With r²SCAN+rVV10, we obtain for La8As3NTe4 in R-3m, rhombohedral a density of states at the Fermi level of 0.41 per eV per atom.

Calculations on CaPt2In in P63/mmc, hexagonal with r2SCAN yield a density of states at the Fermi level of 0.39 per eV per atom.

With r2SCAN, we obtain for MgTi2Pt2CuZn2 in P-4m2 a density of states at the Fermi level of 0.54 per eV per atom.

With r2SCAN, we obtain for SrMn2B6 in Immm, orthorhombic a density of states at the Fermi level of 0.19 per eV per atom.

With r2SCAN, we obtain for Mg3Rh3Ga2B in P-62m, hexagonal a density of states at the Fermi level of 0.30 per eV per atom.

With r2SCAN, we obtain for Ba3Pd7In2 in R-3m, rhombohedral a density of states at the Fermi level of 0.39 per eV per atom.

With r2SCAN, we obtain for Zr3C2S in P63/mmc, hexagonal a density of states at the Fermi level of 0.18 per eV per atom.

With r2SCAN, we obtain for Pt6Ag5 in C2/m, monoclinic a density of states at the Fermi level of 0.62 per eV per atom.

With r2SCAN, we obtain for Mn3Rh4Sb in I4/mmm, tetragonal a density of states at the Fermi level of 0.20 per eV per atom.

With r2SCAN, we obtain for SrCuAs2 in Cmcm, orthorhombic a density of states at the Fermi level of 0.28 per eV per atom.

Calculations on Ba2SnBi4 in I4/mmm, tetragonal with r²SCAN+rVV10 yield a density of states at the Fermi level of 0.51 per eV per atom.

Calculations on SrPd2Al3 in Cmcm, orthorhombic with r2SCAN yield a density of states at the Fermi level of 0.41 per eV per atom.

With r2SCAN, we obtain for BaLa2Mg2In2 in R-3m, rhombohedral a density of states at the Fermi level of 0.40 per eV per atom.

Calculations on La3YMn4Si4 in P4mm, tetragonal with r2SCAN yield a density of states at the Fermi level of 0.27 per eV per atom.

Calculations on MgMnPd6 in P4/mmm with r2SCAN yield a density of states at the Fermi level of 0.85 per eV per atom.

Calculations on ordered NiGa0.2Al0.8 in P4/mmm, tetragonal with r2SCAN yield a density of states at the Fermi level of 0.40 per eV per atom.